HfFe₄In (F-43m, cubic)
functional: r2SCAN
450 nm reflectance: 47 %
550 nm reflectance: 55 %
633 nm reflectance: 57 %
650 nm reflectance: 55 %

In₇Sn₂ (P-31m, trigonal)
functional: r2SCAN
450 nm reflectance: 88 %
550 nm reflectance: 88 %
633 nm reflectance: 88 %
650 nm reflectance: 88 %